formula	space group	theory	mean atomic volume [Å³/atom]
AuGaSTe	No. 9	AM05	25.5
Hf₂Te	No. 63	GGA-PBEsol	21.1
Mg4Pt3In	P4/mmm	PET-OMat-S (machine-learned potential)	17.3
In2SnS	I-42d	WC	31.1